First-principles data

| Compound | Space group | Case | measured | Theory | Bulk modulus [GPa] |
|---|---|---|---|---|---|
| HfZrI8 | P2 | - | - | PBE+D3(BJ) | 11 |
| InGaPBi | Pmm2 | - | - | LDA | 56 |
| Ti₂NbVN₄ | C2/m | - | - | GFN1-xTB (tight binding) | 240 |
| RuAs2 | Pnnm | on the lattice of FeAs2 | - | PET-MAD-S 1.6 (machine-learned potential) | 253 |
| HfCoSi | F4̄3m | - | - | MACE-MPA-0 (machine-learned potential) | 185 |
| LiSr3TaO6 | R-3c | - | - | SevenNet-l3i5 (machine-learned potential) | 92 |
| TaRu₃ | Pm3̄m | - | - | PET-MAD-S 1.6 (machine-learned potential) | 237 |
| NaLaSn2O6 | P4/mmm | - | - | SevenNet-0 (machine-learned potential) | 137 |
| ordered Cd₀.₃₇₅Hg₀.₃₇₅Zn₀.₂₅Se | Cmm2 | - | - | PET-OMat-S (machine-learned potential) | 45 |
| D022 TiAl₃ | - | - | bulk modulus = 105.6 GPa (tI8, polycrystal, average of single-crystal constants) | PBE | 106 |
| ordered Sb₂S₁.₅Se₁.₅ | Pm | - | - | PET-OMAD-S+D3(BJ) (machine-learned potential) | 43 |
| V₃Fe₃Co₂ | P4̄m2 | - | - | PET-OMat-S (machine-learned potential) | 193 |
| P2Se3 | P21/c | - | - | PBE+D3(BJ) | 21 |
| HfTa₃C₄ | C2/m | - | - | PET-OMat-S (machine-learned potential) | 291 |
| HgS | F4̄3m | with the lattice vectors of HgSe | unstrained HgS (cinnabar): bulk modulus = 19.4 GPa (isothermal, powder XRD) | Stillinger-Weber (force field) | 46 |
| B2 ScAl | Pm3̄m | - | - | SevenNet-0 (machine-learned potential) | 87 |